Computed values

r2SCAN gives scandium indium phosphide (Sc3InP) (space group Pm-3m, no. 221) an optical reflectivity R at 450 nm of 36 %, an optical reflectivity R at 550 nm of 58 %, an optical reflectivity R at 633 nm of 59 % and an optical reflectivity R at 650 nm of 58 %. r2SCAN gives scandium rhodium antimonide (Sc2Rh5Sb) (space group Pbam, no. 55) an optical reflectivity R at 450 nm of 55 %, an optical reflectivity R at 550 nm of 58 %, an optical reflectivity R at 633 nm of 56 % and an optical reflectivity R at 650 nm of 56 %. r2SCAN gives ErNiIn (space group P-62m) an optical reflectivity R at 450 nm of 48 %, an optical reflectivity R at 550 nm of 53 %, an optical reflectivity R at 633 nm of 50 % and an optical reflectivity R at 650 nm of 51 %. r2SCAN gives yttrium platinum zinc boride (Y2Pt6ZnB) (space group R-3m, no. 166) an optical reflectivity R at 450 nm of 57 %, an optical reflectivity R at 550 nm of 53 %, an optical reflectivity R at 633 nm of 53 % and an optical reflectivity R at 650 nm of 52 %. r2SCAN predicts that calcium copper antimonide (Ca3Cu4Sb4) (space group P-3m1, no. 164) has an optical reflectivity R at 450 nm of 39 %, an optical reflectivity R at 550 nm of 46 %, an optical reflectivity R at 633 nm of 41 % and an optical reflectivity R at 650 nm of 39 %. r2SCAN gives Sc6Pd5 (space group Cmmm) an optical reflectivity R at 450 nm of 23 %, an optical reflectivity R at 550 nm of 48 %, an optical reflectivity R at 633 nm of 58 % and an optical reflectivity R at 650 nm of 61 %. r2SCAN gives Mg3Pd2Ga9 intermetallic (space group Immm, no. 71) an optical reflectivity R at 450 nm of 68 %, an optical reflectivity R at 550 nm of 66 %, an optical reflectivity R at 633 nm of 68 % and an optical reflectivity R at 650 nm of 69 %. r²SCAN+rVV10 gives C (space group R-3m, no. 166) an optical reflectivity R at 450 nm of 23 %, an optical reflectivity R at 550 nm of 23 %, an optical reflectivity R at 633 nm of 24 % and an optical reflectivity R at 650 nm of 24 %. r2SCAN gives Sc3RhCu intermetallic (space group Cmcm, no. 63) an optical reflectivity R at 450 nm of 32 %, an optical reflectivity R at 550 nm of 42 %, an optical reflectivity R at 633 nm of 51 % and an optical reflectivity R at 650 nm of 53 %. r2SCAN gives MgIr2Sn (space group P4/mmm) an optical reflectivity R at 450 nm of 46 %, an optical reflectivity R at 550 nm of 49 %, an optical reflectivity R at 633 nm of 50 % and an optical reflectivity R at 650 nm of 50 %. r2SCAN gives TaNb2Mo3 (space group P4/mmm) an optical reflectivity R at 450 nm of 55 %, an optical reflectivity R at 550 nm of 52 %, an optical reflectivity R at 633 nm of 56 % and an optical reflectivity R at 650 nm of 58 %. r2SCAN gives Er3Pt2Ga9 (space group Immm) an optical reflectivity R at 450 nm of 56 %, an optical reflectivity R at 550 nm of 56 %, an optical reflectivity R at 633 nm of 57 % and an optical reflectivity R at 650 nm of 57 %. r2SCAN predicts that La3Pt4Si2 (space group C2/m) has an optical reflectivity R at 450 nm of 39 %, an optical reflectivity R at 550 nm of 47 %, an optical reflectivity R at 633 nm of 56 % and an optical reflectivity R at 650 nm of 57 %. r2SCAN predicts that Hf6Ru5Rh intermetallic (space group Immm, no. 71) has an optical reflectivity R at 450 nm of 43 %, an optical reflectivity R at 550 nm of 46 %, an optical reflectivity R at 633 nm of 50 % and an optical reflectivity R at 650 nm of 51 %. r2SCAN gives yttrium zirconium boride (YZr2B6) (space group P6/mmm, no. 191) an optical reflectivity R at 450 nm of 44 %, an optical reflectivity R at 550 nm of 48 %, an optical reflectivity R at 633 nm of 45 % and an optical reflectivity R at 650 nm of 44 %. r2SCAN gives Fe3Co2 intermetallic (space group R-3m, no. 166) an optical reflectivity R at 450 nm of 51 %, an optical reflectivity R at 550 nm of 49 %, an optical reflectivity R at 633 nm of 53 % and an optical reflectivity R at 650 nm of 54 %. r2SCAN gives Zr6PtSe2 (space group P-62m) an optical reflectivity R at 450 nm of 54 %, an optical reflectivity R at 550 nm of 60 %, an optical reflectivity R at 633 nm of 58 % and an optical reflectivity R at 650 nm of 59 %. r2SCAN predicts that HgMo6S8 Chevrel phase has an optical reflectivity R at 450 nm of 45 %, an optical reflectivity R at 550 nm of 41 %, an optical reflectivity R at 633 nm of 46 % and an optical reflectivity R at 650 nm of 46 %. r2SCAN gives LaAg2Zn (space group Cmcm) an optical reflectivity R at 450 nm of 56 %, an optical reflectivity R at 550 nm of 65 %, an optical reflectivity R at 633 nm of 68 % and an optical reflectivity R at 650 nm of 69 %. r2SCAN predicts that SrMg2RuGa intermetallic (space group P4/mmm, no. 123) has an optical reflectivity R at 450 nm of 33 %, an optical reflectivity R at 550 nm of 39 %, an optical reflectivity R at 633 nm of 38 % and an optical reflectivity R at 650 nm of 37 %. r2SCAN predicts that barium carbide (BaC8) (space group Fddd, no. 70) has an optical reflectivity R at 450 nm of 52 %, an optical reflectivity R at 550 nm of 58 %, an optical reflectivity R at 633 nm of 61 % and an optical reflectivity R at 650 nm of 62 %. r2SCAN predicts that La3NiGa10 intermetallic (space group Pmmm, no. 47) has an optical reflectivity R at 450 nm of 52 %, an optical reflectivity R at 550 nm of 54 %, an optical reflectivity R at 633 nm of 56 % and an optical reflectivity R at 650 nm of 56 %. r2SCAN gives strontium calcium germanide (SrCaGe3) (space group Cmcm, no. 63) an optical reflectivity R at 450 nm of 40 %, an optical reflectivity R at 550 nm of 43 %, an optical reflectivity R at 633 nm of 44 % and an optical reflectivity R at 650 nm of 43 %. r2SCAN predicts that Pu2TcAu intermetallic (space group P4/mmm, no. 123) has an optical reflectivity R at 450 nm of 60 %, an optical reflectivity R at 550 nm of 59 %, an optical reflectivity R at 633 nm of 60 % and an optical reflectivity R at 650 nm of 60 %.